Simulation summary

Cu_Al at the coincidence-site-lattice interface between Al-terminated θ-CuAl$_{2}$(001) and N-terminated WC-type TaN(0001), antisite coverage of 1 per 1.08 nm², lattice matching 3:15 (surface cells), θ = 15°, ε(TaN) = 0.1%, -3.7%; DFT-PBEsol (remark: not checked against measurements; an idealized interface, with no sites tried inside the TaN); segregation energy from a substitutional site in bulk CuAl2 (negative if bound) (most stable site) -0.64 eV
Ru substituted on the Al sublattice at the Al-terminated θ-CuAl$_{2}$(001) ‖ O-terminated α-quartz SiO$_{2}$(0001) coincidence interface, area per solute 1.08 nm², supercell with 3:5 surface cells, rotation angle 15°, in-plane strains in SiO$_{2}$ of 3.5% and -0.4%; RPBE (remark: not checked against measurements; an idealized interface, with no sites tried inside the SiO2; the partner has distorted; a lower, rearranged form isn't counted; may depend strongly on the coverage; the solute relaxes over 1 Å off that site); segregation energy from a substitutional site in bulk CuAl2 (negative if bound) (most stable site) -0.83 eV